Fe5Pb (Cmmm) by GGA-PBEsol -> total magnetic moment per atom 2.0 μ_B/atom
Li2GeS3 (Imm2) by LDA -> hole conductivity effective mass (directional harmonic mean) 1.027 m_e
tetragonal NbPd3Zn2 (P4/mmm) by LAK -> electronic density of states near the Fermi level (within about 0.2 eV) 0.370 states/eV per atom
rhombohedral Co2CrGaO6 (R3) by WC -> total magnetic moment per atom 0.3 μ_B/atom
Ga4As3Bi (P-43m) by GGA-PBEsol -> modulus of rigidity (Hill average) 33.19 GPa, Hill Young's modulus E_H 84.02 GPa, elastic tensor component C11 91.86 GPa, elastic tensor component C12 43.74 GPa, elastic tensor component C44 41.17 GPa, Poisson's ratio from the Hill-averaged bulk and shear moduli 0.266
rhombohedral HgCd3S3Te (R3m) by Stillinger-Weber (force field) -> elastic tensor component C44 27.30 GPa, Poisson's ratio from the Hill-averaged bulk and shear moduli 0.277, longitudinal sound speed in the polycrystalline material 4.019 km/s, transverse acoustic velocity v_T in polycrystalline form 2.231 km/s, elastic Debye temperature θ_D 247.3 K
tetragonal Mg2SeS (P-4m2), -3% uniaxial strain along [100], other dimensions held by HSE -> calculated E_g^dir 3.800 eV, E_strain 6.275 meV atom⁻¹, longitudinal stress in uniaxial tension (+) or compression (−) -2.719 GPa
orthorhombic ScTaC2 (Pmmn) by SevenNet-0 (machine-learned potential) -> volume per atom 12 A^3/atom